Calculated properties

r²SCAN predicts that the orthorhombic CuO₂Sr(111) surface (outermost layer O, subsurface Cu, from the bulk band edges) has an ionisation energy of 4.06 eV.

r²SCAN gives the triclinic AgF₆Pd(001) surface in P1̄ (outermost layer half a plane of Ag, subsurface 3 F) an outward relaxation of surface Ag atoms relative to the slab center of -1.21 Å.

r²SCAN gives the orthorhombic BC₄NaO₈(101) surface in Cmcm (outermost layer 2 O, subsurface 2 O and 2 C) an energy of filled surface states above the top of the valence band of 0.13 eV and a directionally averaged tensile surface stress of 0.3 N/m.

HSE predicts that the Zr–La complex (Zr_Al–La_Al) in alpha-Al₂O₃ in R3̄c (remark: shallow levels aren't counted) has a highest stable q of 3 e.

r2SCAN+rVV10 gives trigonal Bi₂S₅Sn₂ in P3̄m1 an electron affinity EEA of the free-standing monolayer of 5.17 eV, a vertical distance between the top and bottom atoms of a layer of 13.34 Å, a layer strain upon isolation from the bulk of -0.2 %, an interlayer d-spacing of the bulk of 16.06 Å and a shortest distance between atoms in adjacent layers of 3.61 Å.

HSE gives a tungsten–selenium divacancy (V_W–V_Se) in 2H-Se₂W (remark: v_Se–v_W(-3) may not be converged) a net magnetic moment of the defect with charge -3 of 1 μ_B.

HSE gives a randomly substituted solid solution of Mg₀.₃₇₅Zn₀.₆₂₅GeAs₂ in I4̄2d a calculated SOC-corrected band gap of 1.10 eV and a calculated bandgap bowing coefficient b of 0.22 eV.

r²SCAN predicts that the monoclinic HfS₂(100) surface in P2₁/m (outermost layer 2 S, subsurface Hf) has a directionally averaged tensile surface stress of 1.6 N/m.

r²SCAN predicts that monoclinic Al₂Ca₃P₄ in C2/c has an E_above_hull of 0.0 meV/atom, an atomization energy per atom of 4.19 eV per atom and a volumetric mass density of 2.47 g/cm^3. As measured, it has a density of 2.474 g/cm³ (monoclinic, 200 K, calculated from X-ray cell).

r²SCAN gives B on Si's site next to Hf on Si's site in beta-Si3N4 in P63/m an E_rel (lowest found at r = 3.89 Å, q = -1, zero at the nearest pair) of 0.31 eV.

r2SCAN+rVV10 with HSE06 band edges gives Hg-site Nd (Nd_Hg) in tetragonal ordered Hg₀.₅Zn₀.₅Te in P4̄m2 (growth conditions giving the lowest defect formation energy) a formation energy with the Fermi level at midgap of 1.65 eV.

HSE gives the monoclinic CoP₃Si₃(102) surface in P2₁ (outermost layer Si, subsurface P, from the bulk band edges) an ionisation energy of 6.10 eV.

r2SCAN+rVV10 gives a randomly substituted solid solution of Mn₀.₀₃₃B₀.₉₆₇N in P6₃/mmc (remark: The cell didn't keep the structure that is given, since its atoms moved up to 1.1 Å from their sites, so its values are those of a distorted form) a formation energy of -1.32 eV per atom.

r²SCAN gives the orthorhombic GaPtSc(210) surface in Pnma (outermost layer Pt, subsurface Sc) an outward relaxation of surface Pt atoms relative to the slab center of -0.28 Å.

r2SCAN+U gives brownmillerite Ca₂GaMnO₅ in Ima2 an atomic volume of 12.3 Å^3/atom.

r²SCAN gives the orthorhombic Al₂N₂O₃SiSr(010) surface in P2₁2₁2₁ (outermost layer N (out of AlN), subsurface Al (out of AlN), Sr, O, AlON, SiO, SiO, AlON, O, Sr, AlN, AlN and Sr) an outward relaxation of surface N atoms relative to the slab center of -0.24 Å.

r2SCAN+rVV10 gives a randomly substituted solid solution of CuGaS₀.₅Te₁.₅ in I4̄2d a mixing energy of 37.4 meV/atom, a mixing enthalpy interaction parameter of 0.399 eV per shared site, a volumetric mass density of 5.76 g/cm^3 and an excess volume over the linear Vegard interpolation between end members of 0.0 %.

r2SCAN with HSE06 band edges gives interstitial Cl in Na3OCl in Pm-3m (in the growth that favours it most) a charge-state +1 formation energy (EF at the VB maximum) of 2.29 eV, a charge-state 0 formation energy (EF at the VB maximum) of 3.77 eV and a charge-state -1 formation energy (EF at the VB maximum) of 4.01 eV.

HSE predicts that the vacancy–Sr complex (V_O–Sr_Hf) in monoclinic ordered Hf₀.₅Zr₀.₅O₂ in Pc (alloy in an ordered configuration) has a metastable donor level (+/0) above Ev of 0.66 eV, a metastable donor level (+/0) below Ec of 4.92 eV, a metastable triple acceptor level (2−/3−) above Ev of 5.44 eV, a metastable triple acceptor level (2−/3−) below Ec of 0.14 eV, a metastable transition level (3−/4−) above Ev of 5.30 eV and a metastable transition level (3−/4−) below Ec of 0.28 eV.

r²SCAN gives the ullmannite-type IrSbSe(100) surface (outermost layer SbSe, subsurface 2 Ir, from the bulk band edges) an ionisation energy of 5.55 eV.

r²SCAN gives the Co–Sn antisite pair in shandite Co₃S₂Sn₂ (charge: 0) a total energy change on exchanging the positions of two nearby atoms of 4.15 eV.

r2SCAN+rVV10 with HSE06 band edges predicts that Te-site I (I_Te) in hexagonal TeZn in P6₃mc (2b position, fractional coordinates 1/3, 2/3, 0.84) (remark: further charges may be stable) has a transition level (+/−) above Ev of 2.24 eV and a transition level (+/−) below Ec of 0.08 eV.

DD-RSH-CAM gives H at an interstitial site (Hᵢ) in half-Heusler AuScSn an acceptor level (0/−) above Ev of 0.03 eV and an acceptor level (0/−) below Ec of 0.09 eV.

HSE predicts that the orthorhombic AgBaLaSe₃(011) surface in Cmcm (outermost layer Ag, subsurface Se, from the bulk band edges) has an electron affinity of 3.62 eV.

r2SCAN with HSE06 band edges gives Ca-site Gd (Gd_Ca) in tetragonal CaO₄W (remark: further charges may be stable) an emission FWHM at 300 K for hole capture in charge state 0 of 0.69 eV.

r²SCAN gives the (012) surface of Fe3N2 in Pbcm (ending in N (out of Fe2N2) over N (out of FeN), Fe, Fe, Fe (out of FeN) and Fe2N2 and, on the other side, ending in N (out of FeN) over Fe (out of FeN), Fe2N (out of Fe2N2) and FeN) a mean tensile surface stress τ (in-plane average) of 1.9 N/m.

HSE gives the S–Cd complex (S_P–Cd_In) in zinc blende InP in F4̄3m a net magnetic moment of the defect with charge 0 of 0 μ_B.

HSE predicts that the vacancy–Te complex (V_As–Te_As) in ZB AsGa (remark: the host may rearrange around Te_As–v_As(0); Te_As–v_As can rearrange into a lower defect) has a net magnetic moment of the defect with charge 0 of 0 μ_B.

r²SCAN predicts that the (102) surface of Co5Si in Pmmn (ending in Co5Si over Co5Si) has a surface energy per unit area of 2.00 J/m^2.

r²SCAN predicts that the (100) surface of LiTbO2 in Pnma (ending in O over Li, from the bulk band edges) (remark: 4f levels left out) has an ionisation energy of 6.29 eV.

r²SCAN predicts that migration of the Mg_Rh–V_Rh pair in cubic Rh in Fm3̄m (fcc) has a migration energy (Em) for three-dimensional transport of 1.90 eV, a max. ETS over solute jumps of 0.67 eV, an activation energy of diffusion of 3.69 eV, a single-vacancy formation energy of 1.81 eV and an Eb(sol–vac) (attraction positive) of 0.01 eV.

r²SCAN gives a neutral vanadium vacancy (Vac_V) in triclinic Ag₂BaCuO₈V₂ in P1̄ (2i site at (0.33, 0.67, 0.37), V-rich conditions) an energy of formation with atoms fixed at their unrelaxed positions of 15.48 eV and a total magnetic moment change ΔM of 3 μ_B.